First-principles data

| compound | system | method | remark | harmonic vibrational frequency of the band's lowest mode [1/cm] | maximum harmonic wavenumber among the band's modes [1/cm] |
|---|---|---|---|---|---|
| α-cristobalite SiO₂(101) surface with 4.9 single silanol groups per nm² | band of the rock of CH3 bonded to Si (mixed with the antisymmetric Si-C stretch of CH3 bonded to Si; motion of the slab's own bonds; the 3rd highest in wavenumber of 3 such; 2 modes per cell) at the reacting site before the step O-SiMe3* + SiH2(NEt2)2 → O-SiH2(NEt2)* + SiMe3(NEt2) (earlier: SiMe3(NMe2) binds at O-H and loses NMe2 as HNMe2), 1.6 nm² supercell | r²SCAN+rVV10 | such values missed their lab check in r2SCAN+rVV10; less sure, as it couples to atoms that were held | 665 | 694 |